- rutile GeO2 [P42/mnm], As on Ge's site, charge -1, atom: Ge with 6 O at 1.84 to 1.93 Å, 2.9 Å from the defect: PBEsol ΔSCF on r2SCAN geometries (remark: such values missed their lab check) Ge 2p BE shift vs. pristine crystal -0.53 eV
- 4H-SiC [P63mc], F on C's site, 4H polytype, charge 0, spin 1/2, on the quasi-cubic site of C, about Cs symmetry, nucleus: Si with 3 C at 1.83 to 1.85 Å, with the most spin: HSE06 hybrid DFT (remark: the isotropic part lacks core polarization) ²⁹Si isotropic hf coupling (A_xx + A_yy + A_zz)/3 -111 MHz, axial spin-dipolar term b of the ²⁹Si A-tensor (A∥ = a_iso + 2b) -54.1 MHz
- copper dialuminide [I4/mcm, No. 140], Ti-for-Cu substitution, Δμ_i ≤ 0 and vacancy E_f ≥ 0 as the only bounds on the rich limits, no limits from other compounds: r2SCAN meta-GGA (remark: not checked against measurements) Ti impurity formation energy in the Cu-rich limit, referenced to bulk Ti 1.36 eV, Ti impurity formation energy in the Al-rich limit, referenced to bulk Ti 0.88 eV
- clean RuAl(110) surface, N atom (bonded to 2 C and Si, and to Ru of the surface) of intact adsorbed SiMe3(NMe2), coverage = 1.00/nm2: PBEsol ΔSCF on r2SCAN+rVV10 geometries (remark: not checked against measurements) N 1s binding energy plus the adsorbate-free surface's work function, minus the 1s binding energy of N bonded to 2 C and one Si in gas-phase Me3SiNMe2 0.36 eV
- perovskite phase of SrTiO₃, (001)-oriented film under -0.5% biaxial strain, space group I4/mcm, pseudocubic setting with a ≤ b: DFT-LDA (remark: not checked against measurements; functionals disagree on whether it's polar; omits the quantum motion that keeps real SrTiO3 non-polar) ionic dipole moment per unit volume from formal charges 0.0 μC/cm2
- the reaction Ta(NH)Cl4* → TaNCl4* + H* on N-terminated ε-TaN(10-11): harmonic transition-state theory on rev-vdW-DF2 (remark: this method missed its lab check on barriers; the barrier may be far too high, as the path may not begin at the reactant's lowest pose) log10 of the site-normalized backward rate constant in s⁻¹ at unit coverages, 300 °C -2.2
- a Si vacancy near the interface of SiO2 on 4H-SiC(11-20), 3.8 Å into the 4H-SiC from interface 2, at a site bonded to 4 C: TASK (remark: one site in one model; the defect moves or rebonds away from this site; the same calculation in HSE06 missed its lab check) E_t − E_v (+2/+1), 4H-SiC 1.02 eV, E_t − E_v (+1/0), 4H-SiC 1.86 eV, E_t − E_v (0/-1), 4H-SiC 0.91 eV
- surface reaction BH₃_ads → BH₂_ads + H_ads on Ru(0001) with 11.8 × 10¹⁴ cm⁻² of preadsorbed F, lateral cell area: 1.02 nm²: r2SCAN+rVV10//rev-vdW-DF2 (remark: the same calculation in rev-vdW-DF2 missed its lab check on clean surfaces' barriers; the barrier may be too high, as the path starts above the reactants' lowest state) energy barrier for the surface reaction from the adsorbed initial state 0.89 eV, reverse activation barrier from the separately adsorbed products 0.31 eV, transition-state energy relative to that on the clean surface, both referenced to the gas phase 2.41 eV
- gas-phase reaction MnCp(CO)2(PEt3) → MnCp(CO)2 + PEt3: PBE0-D3(BJ) (remark: this method missed its lab check; a ground state's spin is unsure) BDE at 298 K 203.9 kJ/mol, ΔS_rxn at 298 K and 1 bar 230 J/(mol K)
- Hf_ad on Al/Hf-terminated HfAl(001) (CrB prototype), ideal, unreconstructed surface: RPBE (remark: the same calculation in r2SCAN missed its lab check on pure metals' adatoms; its lowest form is Hf on Al's site plus Al adatom; uses lower magnetic states in which it wasn't relaxed; this ideal face wouldn't be stable in equilibrium) migration barrier along [100] 1.45 eV, transition-state energy relative to the unreconstructed defect for migration along [100] 0.30 eV
- RuSb [Pnma, No. 62]: r2SCAN with spin–orbit coupling + Boltzmann transport (remark: the same calculation in r2SCAN missed its lab check; the mean free path is too short for Boltzmann transport to be reliable) phonon-limited electrical resistivity along a at 295 K 104 μΩ cm, electron-phonon resistivity at 295 K along [010] 37.0 μΩ cm, ρ_c(295 K), phonon-limited 76.3 μΩ cm, direction-averaged phonon-limited resistivity at 295 K 60.3 μΩ cm
- the gas-phase dissociation RuOBr2⁻ → RuBr2 + O⁻: ωB97M-V//ωB97X-D3(BJ) (remark: not checked against measurements; unsure, as CCSD(T) disagrees) dissociation energy at 0 K 5.80 eV
- glassy InGaZnO₄, O atom (bonded to 4 Zn; 3.04 Å from the defect) at interstitial H (charge +1; as a hydroxyl; nearest metals Zn at 2.4 Å, In at 2.7 Å, In at 2.9 Å, Zn at 2.9 Å and In at 2.9 Å): r2SCAN meta-GGA (remark: such values missed their lab check; a learned potential made the glass; includes a lasting rearrangement of the glass) ¹⁷O quadrupolar coupling constant C_Q 2.54 MHz, η_Q 0.66
- gas-phase dissociation GeMe3(NEtMe) → GeMe3 + NEtMe: PBE0-D3(BJ)//ωB97X-D3(BJ) (remark: not checked against measurements) energy required to break the bond at T = 0 K 3.04 eV
- Lu₂Au₂In [P4/mbm, No. 127], r2SCAN-relaxed structure: r2SCAN with spin–orbit coupling average Fermi velocity 5.57 ×10⁵ m/s
- bare (0001)-oriented cobalt surface, ordered monolayer of the amine C6H7N (R-NH2 → RNH2*, R = phenyl), packing density 3.81 molecules/nm², 2 per supercell: BEEF-vdW on rev-vdW-DF2 geometries (remark: not checked against measurements; uncertain by about 0.2 μB) change in slab spin moment due to the molecular overlayer (ferromagnetic state) -0.2 μB per molecule